[Ru(H2O)6]³⁺(aq) + C2H3N(aq) ⇌ [Ru(C2H3N)(H2O)5]³⁺(aq) + H2O, ligand, in any protonation state: acetonitrile by LC-ωPBE-D3(BJ)/SMD//B3LYP-D4 with no outer waters (remark: the same calculation in ωB97M-V/SMD missed its lab check; the method's mean absolute error on like measurements is 8.8 log units) → log10 of the binding constant at 25 °C 5.8
zinc blende GaN co-doped with 33.3% Mg and 16.7% Ta on the cation sites, cell and ions relaxed to zero stress, single Ga24Mg16Ta8N48 SQS cell by DFT (r2SCAN) (remark: not checked against measurements) → lattice constant a 4.629 Å
O-site vacancy in 3:1 In:Ga amorphous oxide (cation atomic ratio), EF at CBM, ½O2 as reference state, 180-atom structure no. 4 by HSE06 (relaxed in HSE06) (remark: a learned potential made the glass; not checked against measurements; the highest saddle's energy is only estimated; corrected for the glass's own relaxation; a lower path may be missing) → lowest formation energy plus long-range migration barrier (charge +2) 2.41 eV
amorphous SiO2 film surface with an areal OH density of 4.1/nm², reaction [C8H11O2Si]* + Ru(tmm)(CO)3 → [C8H11O2Si]Ru(tmm)(CO)2* + CO (Ru(tmm)(CO)3 = tricarbonyl(trimethylenemethane)ruthenium) at a full inhibitor layer of trimethoxy(phenyl)silane (bound by SiPh(OMe)3 + H* → SiC8H11O2* + CH4O; 2.1 per nm²), less one molecule per cell,, supercell area of 1.45 nm² by rev-vdW-DF2//r²SCAN+rVV10 (remark: not checked against measurements; one patch of a glass that a learned potential made; the reference layer relaxed to a lower form; the separated products may be too high; the slab has a lower form) → reaction energy (from the separated reactants to the separated products) 1.38 eV